HSE06 run on Ga2AlAs2Sb (Pm) finished: computed widest gap near the Fermi level = 1.086 eV, computed gap between filled and empty levels = 1.086 eV
r2SCAN+rVV10 run on TaPtS2Se2 (P3m1), v_Ta[0] defect, 24-atom cell finished: mean outward shift of the defect site's first shell of neighbours = -0.011 Å, largest shift of a host atom = 0.105 Å
LDA run on CaPtGa5 (P4/mmm), Al_Ga defect (12-fold site), 1 in 20 (remark: doubtful: it includes the strain energy of another functional's geometry) finished: substitution energy = 0.07 eV
EAM (force field) run on ZrTi4Co(110) slab (P4/mmm), 6.3 Å film finished: surface energy = 1.50 J/m²